First-principles data

Within r²SCAN+rVV10, a gain peak (mostly the scissor of NH2 bonded to Hf and Si) in the infrared difference spectrum (after less before, reacting groups only, field normal to the surface, 20 cm-1 line width) of the step N-H* + HfCl4 → N-HfCl3* + HCl on (2×1)-reconstructed Si(100) surface with each dimer capped by one NH2 and one H and all NH2 on the same side of the row (cell area 1.2 nm²) (remark: not checked against measurements; this method's intensities are noisy on Si and Ge, and weak ones by twofold or more; the product may have lower forms) is found to have an infrared intensity gained (per cell, as that of one line of the same height) of 1.7 km/mol.